DFT results

crystal & case & method & remark & result \\
\hline
film of cubic TbTe (100) on tetragonal Ga2AsP (100) [zincblende (110)] & - & r²SCAN+rVV10 & - & minimum distance across the interface d_min 2.70 Å; interface dipole Δ -1.12 eV \\
BL MnBr2 & - & r²SCAN+rVV10 & this method failed a lab check: normal stiffness & out-of-plane interlayer force constant per unit area 40.4 GPa/nm \\
substitutional P at the Al(001)/Ge(001) interface, on the Ge site & 1.55×10¹⁴/cm² & r²SCAN & an idealized interface; this method failed its lab check & change in n-type Schottky barrier height (doped − undoped) -0.03 eV \\
R-3c Ti2O3(0001) on P63/mmc Li3P(10-10) & - & r²SCAN+rVV10 & this method failed a lab check: work of separation & W_sep 1.61 J/m2 \\